Ba3CaIr2O8 in P-3m1; DFT (PBEsol) (remark: doubtful); atomic volume: 16 Å3/atom
SbSeBr in P63mc; r²SCAN+D3(BJ); isotropic shear modulus μ (Hill approximation): 13.08 GPa; aggregate Young's modulus Y (VRH): 33.25 GPa; C11: 59.66 GPa; C12: 23.37 GPa; C13: 11.29 GPa
HfFeBC in P4/nmm, (001) biaxial strain, ε = +4.5%; r2SCAN meta-GGA (remark: not the ground state); theoretical energy band gap: 0.0 eV
WTi5ZrN7 in R3m; DFT (PBEsol); theoretical energy band gap: 0.0 eV
TiBi2RuO6 in R3; DFT (PBEsol); harmonic average of the effective mass of holes over crystal directions: 1.534 m0; isotropic shear modulus μ (Hill approximation): 63.33 GPa; aggregate Young's modulus Y (VRH): 167.1 GPa; C11: 298.4 GPa; C12: 189.6 GPa
GeS2 in I-42d, ε_[001] = +1.5%, uniaxial; r2SCAN meta-GGA; energy difference ΔE with respect to the unstrained lattice: 0.295 meV/atom; uniaxial stress (+ tensile, − compressive): 0.258 GPa
CaFeIrGe2 in I-4m2; r2SCAN meta-GGA (remark: doubtful); formation energy from the elements: -0.5 eV atom⁻¹
C3H6N2S in P2_1/c, under 0.5 GPa pressure; HSE06+D3(BJ); theoretical energy band gap: 4.9 eV